Computed values

Q: What does HSE06 give for N adatom on free-standing monolayer 2H-MoTe2 (remark: the same atoms are lower as another defect; not checked against measurements)?
A: The zero-charge defect formation energy, N2 gas reservoir is 4.27 eV.

Q: What does HSE06 give for an adatom of Se on free-standing monolayer WSe2 (2H) under 2% biaxial compression (remark: not checked against measurements)?
A: The neutral defect formation energy relative to bulk Se is 1.45 eV, the E_f (q = 0, W-rich) is 2.41 eV and the E_f (q = 0, Se-rich) is 1.45 eV.

Q: What does HSE06 give for S-site Se in free-standing 2H-WS2 single layer (remark: not checked against measurements)?
A: The q = 0 formation energy w.r.t. solid Se and α-S is 0.40 eV.

Q: What does r²SCAN+rVV10 give for Hf on S's site in free-standing monolayer 2H-MoS2 (remark: not checked against measurements)?
A: The formation energy when neutral (from hcp Hf and α-S) is 2.79 eV.

Q: What does rev-vdW-DF2 give for Cr on Mo's site beside a vacancy of Se in free-standing monolayer 2H-MoSe2 (remark: a lower bound, as the guest's own compounds aren't counted; not checked against measurements)?
A: The formation energy in charge state 0, Mo-rich conditions, with Cr in equilibrium with bcc Cr is 2.67 eV and the formation energy in charge state 0, Se-rich conditions, with Cr in equilibrium with bcc Cr is 1.74 eV.